DFT results

Crystal	Symmetry	Method	Result	observed
Ni<sub>4</sub>Co<sub>5</sub>V<sub>3</sub>	C2/m, No. 12	r2SCAN	density ρ 8.63 g/cm^3; formation energy with respect to competing phases 24 meV per atom; cohesive energy E<sub>c</sub> 4.81 eV per atom; electronic DOS g(E<sub>F</sub>) 0.58 per eV per atom	-
AcNaO<sub>2</sub>	C2/c, No. 15	r2SCAN	density ρ 6.42 g/cm^3; formation energy with respect to competing phases 36 meV per atom; cohesive energy E<sub>c</sub> 5.33 eV per atom	-
ZnNi<sub>2</sub>LiH<sub>6</sub>	P4/mmm, No. 123	r2SCAN	density ρ 4.82 g/cm^3; formation energy with respect to competing phases 138 meV per atom; cohesive energy E<sub>c</sub> 2.69 eV per atom; electronic DOS g(E<sub>F</sub>) 0.18 per eV per atom	-
Ba2NiIrO6	P63mc	r2SCAN	density ρ 7.61 g/cm^3; formation energy with respect to competing phases -28 meV per atom; cohesive energy E<sub>c</sub> 5.22 eV per atom	-
CrCuP<sub>2</sub>S<sub>6</sub>	Cc, No. 9	PBE	density ρ 2.68 g/cm^3; formation energy with respect to competing phases 8 meV per atom; cohesive energy E<sub>c</sub> 3.65 eV per atom	-
NiFe<sub>3</sub>N	Pm-3m, No. 221	r2SCAN	density ρ 7.47 g/cm^3; formation energy with respect to competing phases 54 meV per atom; cohesive energy E<sub>c</sub> 4.74 eV per atom; electronic DOS g(E<sub>F</sub>) 0.73 per eV per atom	-
ZnCu<sub>2</sub>SiTe<sub>4</sub>	P-42c, No. 112	r2SCAN	density ρ 5.71 g/cm^3; cohesive energy E<sub>c</sub> 3.09 eV per atom; electronic DOS g(E<sub>F</sub>) 0.043 per eV per atom	ZnCu2SiTe4 (tetragonal): density 5.795 g/cm³ (from X-ray cell)
zinc-blende CuBr	-	PBE	density ρ 5.08 g/cm^3; formation energy with respect to competing phases 11 meV per atom; cohesive energy E<sub>c</sub> 2.69 eV per atom	density 5.1 g/cm³, cohesive energy 2.9 eV per atom
CrO<sub>3</sub>	Ama2, No. 40	r²SCAN+rVV10	density ρ 3.02 g/cm^3; formation energy with respect to competing phases 42 meV per atom; cohesive energy E<sub>c</sub> 4.73 eV per atom	density 2.82 g/cm³ (orthorhombic, X-ray), cohesive energy 4.4911 eV per atom (rhombic, 0 K)
RhAlSr<sub>2</sub>O<sub>6</sub>	Fm-3m, No. 225	r2SCAN	density ρ 5.87 g/cm^3; formation energy with respect to competing phases -22 meV per atom; cohesive energy E<sub>c</sub> 5.38 eV per atom; electronic DOS g(E<sub>F</sub>) 0.28 per eV per atom	-
GaPO<sub>4</sub>	P1, No. 1	r2SCAN	density ρ 2.73 g/cm^3; cohesive energy E<sub>c</sub> 5.22 eV per atom	GaPO4 (trigonal (quartz form), P3121): density 3.54 g/cm³ (X-ray density)
Cr<sub>3</sub>RbO<sub>8</sub>	P-3, No. 147	r²SCAN+U	density ρ 3.38 g/cm^3; formation energy with respect to competing phases 6 meV per atom	-